Q: What does rev-vdW-DF2 give for atomic Si adsorbed on Si-terminated tetragonal WSi2(112) precovered with 4.8 Cl per nm² (1.24 nm² cell)?
A: The Bader net charge Q_ads is 0.04 e, the work function change upon adsorption, ΔΦ is -0.05 eV and the highest-frequency harmonic mode of the adsorbate is 262 cm^-1.

Task: estimate the rev-vdW-DF2 result for CH3CHCH2 on PtSi(011) (axes b < a < c), Si termination, precovered with 15.8 Si per nm² (1.58 nm² cell) (remark: the surface itself rearranges; the search may have missed a lower arrangement of the layer).
Answer: Bader net charge Q_ads -1.22 e, work function change upon adsorption, ΔΦ -0.31 eV and highest-frequency harmonic mode of the adsorbate 3001 cm^-1

Q: What does rev-vdW-DF2 give for AlCpI adsorbed on Al-terminated NiAl(100) (remark: an adsorbate's ring lies on the surface, and has nearly left its metal; some starts fell apart, so it may be short-lived)?
A: The Bader net charge Q_ads is -3.05 e, the ΔΦ upon adsorption (1 adsorbate per 1.0 nm²) is -0.07 eV and the highest-frequency harmonic mode of the adsorbate is 2945 cm^-1.

Q: What does rev-vdW-DF2 give for Al(Me-amd) adsorbed on Cu(111) (Me-amd: N,N'-dimethylacetamidinate)?
A: The Bader net charge Q_ads is 0.98 e, the ΔΦ upon adsorption (1 adsorbate per 0.9 nm²) is -1.79 eV and the highest-frequency harmonic mode of the adsorbate is 3050 cm^-1.

Q: What does rev-vdW-DF2 give for the Co(CH2CHCH2)(CO)3/CoSi(100) adsorption system (Co/Si-terminated, 5.1 CH3/nm² preadsorbed) (1.56 nm² cell)?
A: The Bader net charge Q_ads is -0.87 e, the work function change upon adsorption, ΔΦ is 0.41 eV and the highest-frequency harmonic mode of the adsorbate is 3128 cm^-1.

Task: estimate the rev-vdW-DF2 result for Hf(HN(CH3)2)CpN adsorbed on Hf/N-terminated HfN(100).
Answer: Bader net charge Q_ads -0.38 e, ΔΦ upon adsorption (1 adsorbate per 1.54 nm²) -0.27 eV and highest-frequency harmonic mode of the adsorbate 3155 cm^-1

Task: estimate the rev-vdW-DF2 result for SiH4 on Ru/Si-terminated CsCl-type RuSi(110) precovered with 14.4 Si atoms per square nanometre (0.97 nm² cell).
Answer: Bader net charge Q_ads -0.02 e, work function change upon adsorption, ΔΦ 0.00 eV and highest-frequency harmonic mode of the adsorbate 2172 cm^-1

Q: What does rev-vdW-DF2 give for H adatom on Ru(0001) precovered with 23.6 B atoms per nm² (1.02 nm² cell) (remark: the layer has a lower arrangement that the search missed; the search may have missed a lower arrangement of the layer)?
A: The Bader net charge Q_ads is -0.62 e, the work function change upon adsorption, ΔΦ is -0.17 eV and the highest-frequency harmonic mode of the adsorbate is 1806 cm^-1.

Task: estimate the rev-vdW-DF2 result for HCOO on CO/Mo(321) at a precoverage of 9.0 CO/nm² (1.11 nm² cell) (remark: the layer rearranges into a higher form than its reference, and a lower one may exist; the layer has a lower arrangement that the search missed; the search may have missed a lower arrangement of the layer).
Answer: Bader net charge Q_ads -0.61 e, work function change upon adsorption, ΔΦ -0.33 eV and highest-frequency harmonic mode of the adsorbate 3006 cm^-1

Task: estimate the rev-vdW-DF2 result for CFCCHC(CF2)O adsorbed on θ-CuAl2(101) (Al/Cu-terminated) (remark: the surface itself rearranges).
Answer: Bader net charge Q_ads -3.21 e, ΔΦ upon adsorption (1 adsorbate per 1.41 nm²) 0.23 eV and highest-frequency harmonic mode of the adsorbate 3077 cm^-1

Task: estimate the rev-vdW-DF2 result for atomic C adsorbate on Si-terminated TaSi2(10-12) with a preadsorbed Si density of 15.7 per nm² (1.53 nm² cell) (remark: the surface itself rearranges; the layer rearranges into a lower form than its reference; an adsorbed state may be short-lived; the layer has a lower arrangement that the search missed; the layer is metastable).
Answer: Bader net charge Q_ads -2.37 e, work function change upon adsorption, ΔΦ 0.07 eV and highest-frequency harmonic mode of the adsorbate 747 cm^-1

Q: What does rev-vdW-DF2 give for NbF5 adsorbed on Si-terminated NbSi2(10-12) precovered with 6.5 CH3 per nm² (1.53 nm² cell) (remark: the surface itself rearranges; an adsorbed state may be short-lived; may include a further rebuilding of the surface)?
A: The Bader net charge Q_ads is -0.28 e, the work function change upon adsorption, ΔΦ is 0.49 eV and the highest-frequency harmonic mode of the adsorbate is 694 cm^-1.

Task: estimate the r2SCAN+rVV10 result for acetic acid adsorbed on bare InAs(110) (coverage 0.64 per nm², intact).
Answer: sum of the net atomic Bader charges over the adsorbate -0.04 e and adsorption-induced change in vacuum level, ΔE_vac -0.42 eV

Q: What does r2SCAN+rVV10 give for MoO2Cl2 adsorbed on a fluorinated MgO(111) surface with 13.1 F per nm² in bridging sites (coverage 1.09 per nm², intact)?
A: The sum of the net atomic Bader charges over the adsorbate is 0.02 e and the adsorption-induced change in vacuum level, ΔE_vac is 0.21 eV.

Task: estimate the rev-vdW-DF2 result for MoOCl4 on Si-terminated Mo3Si(110) with 14.8 H atoms per nm² preadsorbed (1.35 nm² cell) (remark: the layer rearranges into a higher form than its reference, and a lower one may exist; it may split as it lands).
Answer: Bader net charge Q_ads -2.25 e, work function change upon adsorption, ΔΦ 0.32 eV and highest-frequency harmonic mode of the adsorbate 627 cm^-1

Task: estimate the r2SCAN+rVV10 result for RuO4 on the fully Si–H terminated Si(110) surface (coverage 0.80 per nm², intact) (remark: at best metastable, as a reacted form is lower in r2SCAN+rVV10; a bond of the surface opens).
Answer: sum of the net atomic Bader charges over the adsorbate -1.70 e and adsorption-induced change in vacuum level, ΔE_vac 0.49 eV